compound  symmetry  theory  result
Mn2VTe4  C2/m  r2SCAN  net magnetization 0.72 T; P(E_F) 97 %
USc3Li4S8  R-3m, no. 166  r2SCAN  U spin moment magnitude (with SOC) 2.10 μ_B; total m_s (with SOC) 2.85 μB per formula unit